DFT results

Compound  Symmetry  Theory  Result
ordered Cd0.75Zn0.25O  Cmmm  r2SCAN  shear modulus 51.0 GPa; E 137 GPa; Poisson coefficient 0.34; mass density 7.90 g/cm3; K 140 GPa; universal elastic anisotropy (A_U) 0.23
BaSr2Si3O9  P-1  r2SCAN shifted to the HSE06 gap  n_∞ 1.66; clamped-ion dielectric permittivity ε(∞) 2.76; optical constant n at 589 nm 1.68; optical birefringence (λ → ∞) 0.009; birefringence value (Δn) at λ = 589 nm 0.009; Abbe no. 67
Ta4MoSe9S  R3m  r2SCAN+rVV10  Fermi-level DOS projected onto Ta 5d orbitals (per eV per Ta atom) 1.07; Fermi-level DOS projected onto Mo 4d orbitals (per eV per Mo atom) 0.058; Fermi-level DOS projected onto Se 4p orbitals (per eV per Se atom) 0.12; Fermi-level DOS projected onto S 3p orbitals (per eV per S atom) 0.19
Zn (zinc)  C2/m  r2SCAN  heat of formation 0.01 eV atom⁻¹
Y3Ni4Ga4  I-43m  r2SCAN  R(450 nm) 45 %; R(550 nm) 48 %; R(633 nm) 58 %; R(650 nm) 58 %
Sr2CaSe3  P-3m1  r2SCAN+rVV10  shear modulus 32.5 GPa; E 79.8 GPa; Poisson coefficient 0.23; mass density 4.34 g/cm3; K 48.9 GPa; universal elastic anisotropy (A_U) 0.56
Y2AgSn  P21/m  r2SCAN  spontaneous magnetization 0.098 T; degree of spin polarisation at the Fermi energy 44 %
ScZr2AlN  P4/mmm  r2SCAN  unscreened Drude ħω_p 3.72 eV; lowest of the three principal unscreened plasma energies 3.57 eV; lowest plasmon energy ħω_pl 13.24 eV; α_s (opaque sample) 49 %; visible light transmission (VLT) through a 10 nm film 18 %; hyperbolic bandwidth 0.00 eV
Zr4Co3In16  P4/mmm  r2SCAN  average Bader volume per Zr atom 18.0 Å³; average Bader volume per Co atom 14.9 Å³; average Bader volume per In atom 22.9 Å³
Rb3Sr(BO3)2  P-3m1  HSE06  theoretical band gap in one spin channel 5.23 eV
Gd2ZnPo2O6(SO4)2  P-1  r2SCAN  energy above hull (E_hull) 0.0 meV per atom; cohesive energy per atom 4.86 eV atom⁻¹; mass density 6.23 g/cm3; formation energy E_f calculated with spin–orbit coupling (SOC) -1.967 eV atom⁻¹
ordered Zr2.5Ti0.5Au  P-4m2  r2SCAN  mean atomic volume 20.2 A^3/atom
Zr6RuSb2  P-62m  r2SCAN  bulk resistivity times mean free path along the axis where the product is largest 32.2 ×10⁻¹⁶ Ω m²
Y3InAl  Cmcm  r2SCAN  spontaneous magnetization 0.006 T; degree of spin polarisation at the Fermi energy 4 %
Na3PuO4(OH)2  Fdd2  r2SCAN+U  average Bader charge of Na 0.89 e; average Bader charge of Pu 2.77 e; average Bader charge of O -1.10 e; average Bader charge of H 0.57 e
BiNiIn2S6  P2_1/m  HSE06  max. abs. magnetic moment per Ni atom (within atomic spheres) 0.96 μ_B